crystal, symmetry, case, functional, computed band gap [eV]
GaSc4N5, Imm2, -, mBEEF, 2.94
L10 MnPd, "P4/mmm, #123", "uniaxially strained by -2.25% along [110], zero transverse strain", DFT (LDA), 0.00